Computed values

CH3C(CH2)CHC(CH3)CH2O* + O* → CH3C(CH)CHC(CH3)CH2O* + OH* step on the (10-11) surface of Ru by optB88-vdW//rev-vdW-DF2 (remark: the same calculation in rev-vdW-DF2 missed its lab check) -> activation energy relative to the separately adsorbed reactants 1.30 eV
CH2CC* + O* → CHCC* + OH* step on the (321) surface of Mo by rev-vdW-DF2 (remark: this method missed its lab check) -> activation energy relative to the separately adsorbed reactants 1.44 eV